DFT results

spin-polarised G₀W₀@HSE06 (with r2SCAN+U's spin-orbit coupling added) predicts that triclinic Ag1 P2 S6 V1 [P1] has a conduction band edge spin splitting (HSE06+G0W0 with SOC) of 0.96 eV, a SOC-corrected G₀W₀ bandgap (HSE06 starting point) of 2.05 eV and an onset of unoccupied d states measured from EC (G0W0+SOC, HSE06 starting point) of 0.00 eV.
spin-polarised G₀W₀@HSE06 (with r2SCAN+U's spin-orbit coupling added) predicts that triclinic Fe1 Mn2 Mo1 O6 [P1] has a conduction band edge spin splitting (HSE06+G0W0 with SOC) of 0.72 eV, a SOC-corrected G₀W₀ bandgap (HSE06 starting point) of 1.51 eV and an onset of unoccupied d states measured from EC (G0W0+SOC, HSE06 starting point) of 0.00 eV.
spin-polarised G₀W₀@HSE06 (with r2SCAN+U's spin-orbit coupling added) predicts that rhombohedral Mg1 Mn1 O6 Ti2 [R3] has a conduction band edge spin splitting (HSE06+G0W0 with SOC) of 0.00 eV, a SOC-corrected G₀W₀ bandgap (HSE06 starting point) of 4.25 eV and an onset of unoccupied d states measured from EC (G0W0+SOC, HSE06 starting point) of 0.00 eV.
spin-polarised G₀W₀@HSE06 (with r2SCAN+U's spin-orbit coupling added) gives triclinic Ni9 O10 Zn1 [P-1] a conduction band edge spin splitting (HSE06+G0W0 with SOC) of 0.06 eV, a SOC-corrected G₀W₀ bandgap (HSE06 starting point) of 4.55 eV and an onset of unoccupied d states measured from EC (G0W0+SOC, HSE06 starting point) of 0.80 eV.
spin-polarised G₀W₀@HSE06 (with r2SCAN+U's spin-orbit coupling added) gives orthorhombic Fe1 Mg1 O10 Ti4 [Amm2] a conduction band edge spin splitting (HSE06+G0W0 with SOC) of 0.00 eV, a SOC-corrected G₀W₀ bandgap (HSE06 starting point) of 1.82 eV and an onset of unoccupied d states measured from EC (G0W0+SOC, HSE06 starting point) of 0.00 eV.
spin-polarised G₀W₀@HSE06 (with r2SCAN+U's spin-orbit coupling added) predicts that triclinic O8 Sn1 V3 [P1] has a conduction band edge spin splitting (HSE06+G0W0 with SOC) of 0.30 eV, a SOC-corrected G₀W₀ bandgap (HSE06 starting point) of 2.48 eV and an onset of unoccupied d states measured from EC (G0W0+SOC, HSE06 starting point) of 0.00 eV.
spin-polarised G₀W₀@HSE06 (with r2SCAN+U's spin-orbit coupling added) predicts that Mg4VO5 [I4/m] has a conduction band edge spin splitting (HSE06+G0W0 with SOC) of 0.00 eV, a SOC-corrected G₀W₀ bandgap (HSE06 starting point) of 4.29 eV and an onset of unoccupied d states measured from EC (G0W0+SOC, HSE06 starting point) of 1.77 eV.